First-principles data

linear response in PBEsol run on CaNiN (space group P4₂/mmc) finished: EPC constant λ = 0.07